{"compound": "wurtzite GaN", "space_group": "P63mc", "system": "nitrogen self-interstitial, in the q = -1 charge state", "method": "DFT-r2SCAN", "remark": "such values missed their lab check", "ΔEB(N 1s) w.r.t. perfect bulk (initial-state approx., 1 atom, 0.0 Å from defect center) [eV]": -1.20, "ΔEB(N 1s) w.r.t. perfect bulk (initial-state approx., 1 atom, 1.4 Å from defect center) [eV]": -1.46, "N 1s core-electron binding energy shift ΔCEBE referenced to defect-free bulk (initial-state model, mean of 2 atoms at a distance of 2.7 Å from the defect centre) [eV]": -0.81, "N 1s core-electron binding energy shift ΔCEBE referenced to defect-free bulk (initial-state model, mean of 3 atoms at a distance of 3.0 Å from the defect centre) [eV]": -0.43, "N 1s core-electron binding energy shift ΔCEBE referenced to defect-free bulk (initial-state model, mean of 2 atoms at a distance of 3.3 Å from the defect centre) [eV]": -0.21, "ΔEB(N 1s) w.r.t. perfect bulk (initial-state approx., 1 atom, 3.7 Å from defect center) [eV]": -0.36}